- HfMo₄ (space group C2/m, #12): r²SCAN free-carrier plasma frequency 6.30 eV, Fermi velocity v_F (rms) 6.92 ×10⁵ m/s, ρ_0λ product 9.15 ×10⁻¹⁶ Ω m², lowest free-carrier plasma energy 5.57 eV, largest principal plasma frequency 7.26 eV, ρλ product along the best axis 7.03 ×10⁻¹⁶ Ω m²